Crystal & Case & Functional & Remark & Quadrupole coupling C_Q of ¹⁷O [MHz] & Field-gradient asymmetry η \\
\hline
amorphous Ga-Zn oxide (Ga:Zn = 1:1) & O atom (bonded to 1 Ga and 3 Zn; to 1 Ga and 2 Zn without the defect; 2.52 Å from the defect) at interstitial H (charge -1; as H on metal; nearest metals Zn at 1.7 Å, Zn at 1.7 Å, Ga at 2.6 Å, Ga at 3.0 Å and Zn at 3.4 Å) & r²SCAN & such values missed their lab check; a learned potential made the glass; the structure isn't a minimum in HSE06; usually not the lowest form at this charge & 2.46 & 0.78 \\